Simulation summary

We ran HSE06-D3(BJ)//r2SCAN+rVV10 on the reaction N-H* + MoCp2H2 → N-MoH(C5H5)2* + H2 (MoCp2H2 = bis(cyclopentadienyl)dihydridomolybdenum) at a full inhibitor layer of acetic acid (bound by AcOH + NH2* → C2H3O2* + NH3; 4.3 per nm²), less one molecule per cell, on amorphous Si3N4 with 4.3 NH2 and 4.3 NH per 100 Å² of surface (1.16 nm² cell) (remark: not checked against measurements; its edge-sharing tetrahedra may be unusually reactive; one patch of a glass that a learned potential made; the slab has a lower form) and found that its final-state energy with products adsorbed, relative to reactants at infinite separation is 0.89 eV and its reaction energy including product desorption, relative to the separated reactants is 0.99 eV.